Computed values

- the reaction TaCl2* + H* → TaCl* + HCl* on Si-terminated TaSi2(10-12): harmonic transition-state theory on r²SCAN+rVV10//rev-vdW-DF2 (remark: the same calculation in rev-vdW-DF2 missed its lab check on barriers) log10 of the forward rate coefficient in s⁻¹ per surface site at 200 °C, for unit coverages of the reactants -3.4, log10 of the forward rate coefficient in s⁻¹ per surface site at 300 °C, for unit coverages of the reactants -0.4, log10 of the forward rate coefficient in s⁻¹ per surface site at 400 °C, for unit coverages of the reactants 1.6, log10 k_b (s⁻¹ per site, unit coverages) at 300 °C 10.7
- reaction Pt(CH3)2(cod)* → Pt(cyclo[CH2CH2CHCHCH2CHCHCH])(CH3)2* + H* on Si-terminated PtSi(011) (axes b < a < c), cod: 1,5-cyclooctadiene: harmonic transition-state theory on optB88-vdW//rev-vdW-DF2 (remark: the same calculation in rev-vdW-DF2 missed its lab check on barriers; it probably has a faster way to split) log10 of the forward rate constant in s⁻¹ at 200 °C -0.5, log10 of the forward rate constant in s⁻¹ at 300 °C 1.8, log10 of the forward rate constant in s⁻¹ at 400 °C 3.5, log10 k_b (s⁻¹ per site, unit coverages) at 300 °C -2.7, log10 of the reaction probability per gas-surface collision at 300 °C 0.0
- the reaction CH3CHOH* → CH3CHO* + H* on Mo(110): harmonic transition-state theory on optB88-vdW//rev-vdW-DF2 (remark: the same calculation in rev-vdW-DF2 missed its lab check on barriers) log10 of the forward rate constant in s⁻¹ at 200 °C 8.0, log10 of the forward rate constant in s⁻¹ at 300 °C 8.8, log10 of the forward rate constant in s⁻¹ at 400 °C 9.4, log10 k_b (s⁻¹ per site, unit coverages) at 300 °C -3.2
- reaction AlH2(Cp)* → AlH2* + (Cp)* on Al-terminated Al3Ta(110): harmonic transition-state theory on rev-vdW-DF2 (remark: this method missed its lab check on barriers) log10 of the forward rate constant in s⁻¹ at 200 °C 3.8, log10 of the forward rate constant in s⁻¹ at 300 °C 5.5, log10 of the forward rate constant in s⁻¹ at 400 °C 6.6, log10 k_b (s⁻¹ per site, unit coverages) at 300 °C 10.4, log10 of the reaction probability per gas-surface collision at 300 °C 0.0